DFT results

[PET-OMat-S (machine-learned potential)] BaHgSb₂Sr (No. 36): K_0 = 26 GPa
[SevenNet-l3i5 (machine-learned potential)] GeIrPt (No. 189): stiffness matrix element C44 = 33.93 GPa, ν (Hill average) = 0.428, longitudinal wave velocity of the polycrystalline aggregate = 3.945 km s⁻¹, transverse sound velocity v_t of the polycrystalline aggregate = 1.403 km s⁻¹, θ_D from the mean sound velocity = 190.6 K
[r2SCAN+SOC] SrGeF6 (Fm-3m), -1.2% biaxial strain in the (111) plane: E(ε) − E(0) = 0.575 meV/atom, mean biaxial stress (tension positive) = -0.411 GPa
[HSE06+BSE] F₆Fr₂Hf (No. 164): electron–hole binding energy of the lowest direct excitonic state = 2.447 eV, energy of the first bright exciton = 6.896 eV, refractive index at 589 nm including excitonic effects = 1.632